## cubic Zr$_4$LiS$_8$ (space group F$\bar{4}$3m)
r²SCAN results
NN Li–S separation: 2.40 Å
NN Zr–S separation: 2.56 Å